Q: What does HSE06 give for orthorhombic La<sub>4</sub>PtCu<sub>2</sub>Pd intermetallic (Pmm2)?
A: The ΔE<sub>f</sub> is -0.7 eV atom⁻¹.

Q: What does HSE06 give for NiCu4Al2 (R-3m)?
A: The volume per atom is 13 Å3/atom.

Task: estimate the MACE-MPA-0 (machine-learned potential) result for orthorhombic RhNiAgIn<sub>3</sub> intermetallic (Amm2).
Answer: ΔE<sub>f</sub> -0.1 eV atom⁻¹

As measured, SnAu (B8_1, P63/mmc) has a band gap of 0 eV (a metal, no gap).
Q: What does OFR2 give for SnAu (Pm-3m)?
A: The calculated band gap E<sub>g</sub> is 0.0 eV.

Q: What does r2SCAN give for orthorhombic Ba<sub>5</sub>SrTi<sub>4</sub>O<sub>14</sub> (barium strontium titanium oxide) (Amm2) ([001] axis strained by +1%, remaining dimensions unchanged)?
A: The calculated direct gap E<sub>g</sub>,dir is 2.302 eV.

As measured, CuAl0.5Ga0.5Se2 (alloy) has a band gap of 2.21 eV (single crystal, 10 K, from A exciton series, wavelength-modulated reflectivity).
Task: estimate the HSE06 result for orthorhombic Cu<sub>2</sub>GaAlSe<sub>4</sub> (copper gallium aluminum selenide) (Aem2).
Answer: calculated band gap E<sub>g</sub> 0.8 eV

Task: estimate the rVV10 result for HgInTeI (P3m1) (+0.8% biaxial strain in the (0001) plane).
Answer: harmonic average of the effective mass of holes over crystal directions 0.256 m_0, strain energy 0.609 meV per atom and direction-averaged in-plane stress σ<sub>ip</sub> (positive for tension) 0.311 GPa

Task: estimate the MN12-SX result for cubic Cs<sub>3</sub>SO<sub>4</sub>H (P-43m).
Answer: effective mass of electrons 0.63 m_0

Task: estimate the LDA result for rhombohedral Co<sub>3</sub>Ge<sub>2</sub>S<sub>2</sub> (R-3m).
Answer: magnetic moment per atom 0.1 Bohr magnetons per atom

Q: What does B1WC give for monoclinic sodium antimonite (NaSbO<sub>2</sub>) (C2/c)?
A: The calculated band gap E<sub>g</sub> is 2.2 eV.

Q: What does r2SCAN give for Cu3SbSe4 (Pc)?
A: The density of states within about 0.4 eV of the Fermi energy is 0.519 states/eV per atom and the ΔE vs. I-42m order is 60.75 meV per atom.

Task: estimate the PBEsol+U+SOC result for infinite-layer NiYO<sub>2</sub> (remark: doubtful).
Answer: max. atomic spin moment m<sub>s</sub> 0.146 μB

Task: estimate the LDA result for cubic VCu<sub>3</sub> intermetallic (Pm-3m).
Answer: max. atomic spin moment m<sub>s</sub> 1.931 μB

Task: estimate the r2SCAN result for monoclinic Cd<sub>2</sub>SnHg<sub>3</sub>Te<sub>6</sub> (cadmium tin mercury telluride) (Cm) (under 2 GPa pressure).
Answer: longest center-to-vertex distance in the Sn coordination polyhedron 3.069 Å and change in cell volume -3.592 %

Q: What does LDA give for tetragonal CH<sub>4</sub>N<sub>2</sub>Se (P4/nmm)?
A: The calculated band gap E<sub>g</sub> is 3.5 eV.

Task: estimate the PBEsol+DMFT result for V2CrS4Se2 (P3m1) (+2.25% biaxial strain in the (0001) plane, other dimensions held).
Answer: maximum dynamically screened moment of a d shell in the paramagnetic state 0.529 μB, maximum equal-time d-shell moment 2.067 μB and mass enhancement factor 1.553

Q: What does HSEsol give for tetragonal Ag<sub>2</sub>CoSnS<sub>4</sub> (silver cobalt tin sulfide) (I-4) ((001) biaxial strain, ε<sub>∥</sub> = +1%, ε<sub>⊥</sub> = 0)?
A: The max. atomic spin moment m<sub>s</sub> is 2.523 μB.

Task: estimate the MACE-MPA-0 (machine-learned potential) result for Pb2HgSTeSe (Cm, No. 8) (remark: without LO-TO splitting).
Answer: highest-frequency Γ mode without LO–TO splitting 210 cm^-1

Q: What does PET-OMat-S (machine-learned potential) give for orthorhombic Ir<sub>2</sub>Rh<sub>4</sub>Al<sub>3</sub>Sn<sub>3</sub> intermetallic (Pmmm)?
A: The volume per atom is 16 Å3/atom.

Q: What does LDA (VWN) give for Cr3Ge (Fm-3m)?
A: The density of states within about 0.2 eV of the Fermi energy is 1.102 states/eV per atom, the Fermi velocity averaged over the Fermi surface is 2.625 10⁵ m/s and the max. atomic spin moment m<sub>s</sub> is 0.000 μB.

Task: estimate the PBEsol result for tetragonal SmTi<sub>2</sub>AlN (samarium titanium aluminum nitride) (P4/mmm).
Answer: density 5.810 g/cm³, average nearest-neighbor distance ⟨d<sub>NN</sub>⟩ 2.315 Å, lattice parameter a 4.179 Å, length of lattice vector c 4.698 Å and average nearest-neighbor distance at the 2-coordinate Ti site 2.090 Å

Task: estimate the r2SCAN0 result for InAlSbAs (P3m1).
Answer: calculated band gap E<sub>g</sub> 1.5 eV

Task: estimate the PBEsol result for orthorhombic In<sub>4</sub>NAs<sub>3</sub> (Pmm2) (biaxially strained by +1.5% in the (001) plane).
Answer: density of states within about 0.2 eV of the Fermi energy 0.043 states/eV per atom, strain energy 2.405 meV per atom and direction-averaged in-plane stress σ<sub>ip</sub> (positive for tension) 1.097 GPa

Task: estimate the EAM (force field) result for Pt4Cu3Al (I4/mmm) (+2% biaxial strain in the (001) plane, other dimensions held) (remark: doubtful: it relaxed to a cell whose proportions differ from the given one's by over 8%).
Answer: strain energy 13.76 meV per atom and direction-averaged in-plane stress σ<sub>ip</sub> (positive for tension) 7.957 GPa

Task: estimate the PBEsol result for triclinic CdMgGe<sub>2</sub>As<sub>4</sub> (P1) (remark: doubtful: the gap is so narrow that the bands may be inverted).
Answer: effective mass of electrons 0.03 m_0

Task: estimate the HSE06 result for YbPd2 (Fd-3m).
Answer: volume per atom 18 Å3/atom

Task: estimate the HSE06 result for orthorhombic Pb<sub>2</sub>ZrSnO<sub>6</sub> (lead zirconium tin oxide) (Pmm2) (biaxially strained by +1% in the (001) plane).
Answer: effective mass of electrons 0.35 m_0

Task: estimate the MACE-MPA-0 (machine-learned potential) result for tetragonal BaMgAg<sub>2</sub>Al intermetallic (I-4m2) (-0.5% [110] uniaxial strain).
Answer: volume per atom 25 Å3/atom

Q: What does SevenNet-l3i5 (machine-learned potential) give for Mg2CdSnSe4 (Fmmm)?
A: The ΔE<sub>f</sub> is -0.8 eV atom⁻¹.

Q: What does SG4 give for Hf3Al (Pm-3n)?
A: The density of states within about 0.2 eV of the Fermi energy is 0.969 states/eV per atom, the Hill shear modulus is 61.33 GPa, the E<sub>Hill</sub> is 156.2 GPa, the elastic stiffness coefficient c<sub>11</sub> is 225.3 GPa, the elastic stiffness coefficient c<sub>12</sub> is 59.97 GPa and the elastic stiffness coefficient c<sub>44</sub> is 50.13 GPa.

Q: What does HSE06 give for monoclinic ZrMoSn<sub>2</sub>S<sub>8</sub> (zirconium molybdenum tin sulfide) (C2/m)?
A: The calculated band gap E<sub>g</sub> is 0.0 eV.

Q: What does GFN1-xTB (tight binding) give for trigonal W<sub>3</sub>NbSSe<sub>7</sub> (P3m1)?
A: The density of states within about 0.4 eV of the Fermi energy is 0.326 states/eV per atom.